Calculated properties

[r²SCAN] MoMn7Sb4 (P4mm): incompressibility = 69 GPa